First-principles data

short-circuited W(110)/Hf₀.₅Zr₀.₅O₂(001)/W(110) capacitor with a polar Pca2_1 film, 8 cation planes thick, ordered alloy, bcc W strained to fit the film, abrupt single-domain model, polarization counted from cubic fluorite, with 1/2 O removed and 1/2 N added for each outermost cation at its top interface, polarized toward the top interface, at the interface that the polarization points away from
functional: r²SCAN+rVV10
remark: not checked against measurements
density of atomic contacts across the interface between film-side O and electrode-side W: 18.9 per nm²
shortest contact distance between film O and electrode W atoms: 2.07 Å
average O(film)–W(electrode) contact distance: 2.18 Å
density of atomic contacts across the interface between film-side Zr and electrode-side W: 13.9 per nm²
shortest contact distance between film Zr and electrode W atoms: 2.93 Å
average Zr(film)–W(electrode) contact distance: 3.40 Å